First-principles data

formula & space group & method & result \\
\hline
CaVSi$_2$O$_6$ & C2/c & r2SCAN+U & NN Si–O separation 1.59 Å; NN V–O separation 2.11 Å; NN Ca–O separation 2.32 Å \\
YCoTeO$_6$ & P$\bar{3}$1c & r2SCAN+U & NN Co–O separation 1.91 Å; NN Te–O separation 1.93 Å; NN Y–O separation 2.29 Å \\
ordered GaTe$_{0.25}$Se$_{0.75}$ & P6$_3$mc & r2SCAN+rVV10 & Ga–Ga nearest-neighbor distance 2.42 Å; NN Ga–Se separation 2.48 Å; NN Ga–Te separation 2.60 Å \\
davanite (K$_2$TiSi$_6$O$_{15}$) & - & r2SCAN meta-GGA & NN Si–O separation 1.58 Å; NN Ti–O separation 1.94 Å; NN K–O separation 2.81 Å \\
Ca$_2$BN$_2$Cl & Pnma & r2SCAN meta-GGA & NN B–N separation 1.33 Å; NN Ca–N separation 2.34 Å; NN Ca–Cl separation 2.85 Å \\
ScGaTeO$_6$ & P$\bar{3}$1c & r2SCAN meta-GGA & NN Te–O separation 1.92 Å; NN Ga–O separation 1.98 Å; NN Sc–O separation 2.15 Å \\
ytterbium oxybromide & P4/nmm & r2SCAN+rVV10 & NN Yb–O separation 2.19 Å; NN Yb–Br separation 3.11 Å \\
BiInTeO6 & P-31c & r2SCAN meta-GGA & NN Te–O separation 1.94 Å; NN In–O separation 2.16 Å; NN Bi–O separation 2.39 Å \\
cadmium selenide & R3m & r2SCAN+rVV10 & NN Cd–Se separation 2.64 Å \\
Na$_4$SnO$_3$ & Cc & r2SCAN meta-GGA & NN Sn–O separation 2.02 Å; NN Na–O separation 2.24 Å \\
SbTeSe & C2/m & r2SCAN+rVV10 & NN Sb–Se separation 2.56 Å; Te–Te nearest-neighbor distance 2.80 Å \\
Ba$_7$Nb(BO$_3$)$_6$ & R$\bar{3}$ & r2SCAN meta-GGA & NN B–O separation 1.37 Å; NN Nb–O separation 2.07 Å; NN Ba–O separation 2.62 Å \\
double perovskite La$_2$MnTiO$_6$ & - & r2SCAN+U & NN Ti–O separation 1.96 Å; NN Mn–O separation 2.15 Å; NN La–O separation 2.39 Å \\
Cr$_2$ReO$_6$ & P4$_2$/mnm & r2SCAN+U & NN Re–O separation 1.90 Å; NN Cr–O separation 1.97 Å \\
SrTi2O5 & C2 & r2SCAN meta-GGA & NN Ti–O separation 1.75 Å; NN Sr–O separation 2.52 Å \\
TeSe$_5$ & C2 & r2SCAN+rVV10 & Se–Se nearest-neighbor distance 2.38 Å; NN Te–Se separation 2.61 Å \\